CrSn3P4 (R-3m) was studied in r2SCAN+rVV10, where its average volume per atom equals 19.6 Å³ per atom. Pt2CuIn (I4/mmm) was studied in r2SCAN meta-GGA, where its average volume per atom equals 15.4 Å³ per atom. Al2Ti3O5 (aluminum titanium oxide) (P-1, No. 2) was studied in r2SCAN+U, where its average volume per atom equals 10.8 Å³ per atom. Within r2SCAN meta-GGA, LiTiVO4 (lithium titanium vanadium oxide) (Cmcm, No. 63) is found to have an average volume per atom of 10.7 Å³ per atom. Ge3Sb4 (R-3m, No. 166) was studied in r2SCAN+rVV10, where its average volume per atom equals 24.9 Å³ per atom. Sc8Ti10N21 (scandium titanium nitride) (C2/m, No. 12) was studied in r2SCAN meta-GGA, where its average volume per atom equals 11.1 Å³ per atom. Within r2SCAN meta-GGA, the Sr-Hf-Pt-Au compound SrHfPtAu2 (Pmmn, No. 59) is found to have an average volume per atom of 23.2 Å³ per atom. Rh2Sn6Ge (rhodium tin germanide) (Pmmn, No. 59) was studied in r2SCAN meta-GGA, where its average volume per atom equals 23.2 Å³ per atom. Nb2MoSi2 (niobium molybdenum silicide) (P4/mbm, No. 127) was studied in r2SCAN meta-GGA, where its average volume per atom equals 15.3 Å³ per atom. Be26Si3P16 (C222) was studied in r2SCAN meta-GGA, where its average volume per atom equals 13.4 Å³ per atom. PdGeO4 (P21/c, No. 14) was studied in r2SCAN meta-GGA, where its average volume per atom equals 10.0 Å³ per atom. Within r2SCAN meta-GGA, the Zr-Fe-Bi compound ZrFeBi (F-43m, No. 216) is found to have an average volume per atom of 20.9 Å³ per atom.